DFT results

Task: estimate the r2SCAN result for a sheet of Sn3GeTe3SSe4 (remark: doubtful: it includes the strain energy of another functional's geometry).
Answer: ΔE_mix vs. isostructural 2D Sn3GeS4Se4 and 2D Sn3GeTe4Se4 8.616 meV per atom

Task: estimate the PBE result for an atomically thin sheet of Sn3GeTe2S2Se4 (remark: doubtful: it includes the strain energy of another functional's geometry).
Answer: ΔE_mix vs. isostructural 2D Sn3GeS4Se4 and 2D Sn3GeTe4Se4 2.744 meV per atom